Within PBE0-D3(BJ)//ωB97X-D3(BJ), the gas-phase silylation SiHCl3 + SiH4 → SiH3SiHCl2 + HCl (remark: not checked against measurements) is found to have a heat of reaction ΔH at 298 K of 85.9 kJ/mol.
An O atom (bonded to 2 In, 1 Ga and 1 Zn; 2.77 Å from the defect) at interstitial H (charge -1; as a hydroxyl; nearest metals In at 2.7 Å, In at 2.8 Å, In at 2.9 Å, Ga at 2.9 Å and Zn at 3.1 Å) in a-InGaZnO (In:Ga:Zn = 3:1:1) was studied in r²SCAN (remark: such values missed their lab check; a learned potential made the glass; it may ionize in a larger cell; metals trap two of the electrons, and in HSE06 such forms are almost never as stable as charge +1; includes a lasting rearrangement of the glass), where its ¹⁷O C_Q equals -2.67 MHz and its electric field gradient asymmetry parameter equals 0.57.
single-layer HfS₂ capped with an oppositely oriented PtS₂ monolayer in the AbC AcB arrangement (sites lettered from the bottom, anions in capitals, strained to a common lattice) was studied in HSE06 on r²SCAN+rVV10 geometries (remark: not checked against measurements), where its computed energy gap equals 1.80 eV.
Within r²SCAN+rVV10, 4-atom antimony cluster on the (0001) surface of ruthenium (unreacted with the surface) (remark: this method missed its lab check; a larger cell may hold a lower, longer shape) is found to have an energy of the heaped or upright form less the flat-lying form of 3.45 eV.
the aqueous [Ru(SO₄)(OH)(H₂O)₄] complex (octahedral, doublet, ligand bound by 1 sulfuryl O; ligand, in any protonation state: sulfate) was studied in ωB97M-V/SMD//B3LYP-D4 with 12 explicit outer waters, where its total intrinsic atomic orbital (IAO) charge on the outer waters equals 0.20 e.
Within ωB97X-D3(BJ), gaseous PbOF2⁻ (doublet, anion of: difluorooxolead) is found to have a distance between the lead and oxygen atoms of 2.177 angstrom, a distance from central Pb to ligand F of 2.118 angstrom, a F-Pb-F bond angle of 95 deg, a minimum bond angle θ(F–Pb–O) of 97 deg and a widest angle at lead between Pb–F and Pb–O bonds of 98 deg.
Sn on In's site in In3AlAs4 (space group P-43m) (an ordered alloy, in the growth that favours it most, with chemical potentials relative to the elements of -0.18 eV for Sn and -0.72 eV for In) was studied in r²SCAN+rVV10 with HSE06 band edges + a hydrogenic model with r²SCAN's band mass (remark: not checked against measurements), where its formation energy in the 0 charge state with the Fermi level at the valence band maximum equals 0.38 eV.
An In atom (bonded to 6 O at 2.11 to 2.31 Å) in a-InGaZnO (In:Ga:Zn = 4:1:1) (defect-free, quenched sample 2) was studied in HSE06 on r²SCAN geometries (remark: such values missed their lab check, which had only other elements; a learned potential made the glass), where its C_Q(¹¹⁵In) equals 235 MHz.
Within LAK on r²SCAN geometries, an O atom (bonded to 1 In, 1 Ga and 1 Zn; 3.54 Å from the defect) at an O vacancy holding one H (charge -1; as H on metal; the missing O was bonded to 2 Ga and 2 Zn; nearest metals Ga at 1.8 Å, Zn at 2.5 Å, Ga at 2.9 Å, In at 3.3 Å and Zn at 3.5 Å) in InGaZnO₄ (amorphous, low density, 5.24 g/cm³) (remark: such values missed their lab check; a learned potential made the glass; it may ionize in a larger cell; metals trap two of the electrons, and in HSE06 such forms are almost never as stable as charge +1; includes a lasting rearrangement of the glass) is found to have a ¹⁷O C_Q of 3.98 MHz.
Within ωB97M-V without VV10//ωB97X-D3(BJ), gaseous SnCl3(NMe2) (name: trichloro(dimethylamido)tin) (remark: not checked against measurements) is found to have a static electronic polarizability (αxx + αyy + αzz)/3 of 16.8 Å3.
electron-impact production of O⁺ from gaseous RhO with neutral Rh and 2 free electrons in the final state was studied in PBE0-D3(BJ)//ωB97X-D3(BJ) (remark: not checked against measurements; a ground state's spin is unsure; an atom's spin-orbit lowering may be too small), where its thermodynamic threshold (T = 0 K) equals 17.79 eV.
A C atom occupying an O lattice site in sapphire (aluminum oxide) (charge +4, C relaxed off the site, like an interstitial beside a vacancy, no free-carrier scattering, averaged over directions) was studied in HSE06 (partly with r²SCAN force constants) + T-matrix and Boltzmann transport (remark: the same calculation in r2SCAN missed its lab check on dopants that give free carriers; the defect's scattering is probably a little low), where its defect concentration giving ΔκL/κL,0 = −10% at 300 K equals 1.6e+19 per cm³ and its defect concentration giving ΔκL/κL,0 = −50% at 300 K equals 2.5e+20 per cm³.
ferroelectric orthorhombic (Pca2_1) Hf₀.₅Zr₀.₅O₂(001) sandwiched between short-circuited Si-terminated MoSi₂(001) electrodes (8 cation planes thick, ordered alloy, tetragonal MoSi2 strained to fit the film, abrupt single-domain model, polarization counted from cubic fluorite, polarized from bottom to top, with one O moved from the film's outermost layer into the electrode at the bottom interface, one per 53 Å², neutral cell, planes counted from the interface that the polarization points away from) was studied in r²SCAN+rVV10 (remark: not checked against measurements), where its Fermi-level density of states of cation layer 7 equals 0.0085 per eV per cation and its Fermi-level density of states of cation layer 8 equals 0.11 per eV per cation.
Within PBEsol ΔSCF on r²SCAN+rVV10 geometries, a surface Si atom (bonded to 4 O, and to O of the adsorbate; 3.3 Å below the adsorbate-free surface's top heavy atom) beside intact adsorbed Hf(OMe)4 on amorphous SiO₂ surface with Si-CH₃ species at an areal density of 4.1 nm⁻² (coverage 0.69 per nm²) (remark: its lab check passed, but had no case like this; one small patch, and a learned potential made the glass) is found to have a Si 2p3/2 core-electron binding energy (CEBE) from the adsorbate-free substrate's vacuum level on a scale anchored to one measured line of 108.08 eV and a Si 2p3/2 CLS relative to the substrate component of 0.25 eV.
the reaction intermediate for Y–O bond cleavage by F⁻ in Y(OH)F(H₂O)-OY(OH)₂(H₂O) (Y₂O₃ cluster model) in aqueous solution (3 further explicit waters, etchant at 1 mol/L, a path on which the metal first binds the new group; at this point: with the bond whole and a new group other than water on the metal) was studied in ωB97M-V/SMD//B3LYP-D4, where its Wiberg bond index (WBI) for the Y-O bond to the departing group equals 0.40, its central Y atomic charge (IAO) equals 1.42 e and its q_IAO(leaving O) equals -0.86 e.
Within r²SCAN on r²SCAN+rVV10 geometries, a C atom (bonded to H and 2 C; C-C 1.37 to 1.44 Å; one of 2 alike) of intact adsorbed MgCp2 on Mo(110) surface with a 1/2 ML (2×1) oxygen overlayer in threefold sites (coverage 0.89 per nm²) (remark: partly dissociated, with a bond stretched by over 18%) is found to have a ground-state Bader charge of C of -0.09 e, a final-state partial charge on C from Bader analysis, including the charge of the core hole of -1.25 e and a change in adsorbate Bader electron population from the ground state to the core-hole state (overestimates electron transfer) of 0.59.